Computed values

When an F atom (bonded to 2 Hf of the surface) of reacted XeF2 (split into Xe (with no bond to the surface) and 2 × F (on Hf)) on hydroxylated monoclinic HfO2(001), with 7.6 bridging OH per nm² (coverage 0.95 per nm²) is calculated with HSE06 ΔSCF on r2SCAN+rVV10 geometries (remark: not checked against measurements; other products may be lower), the ΔBE(F 1s) vs. F bonded to Xe in XeF2(g) is -0.80 eV.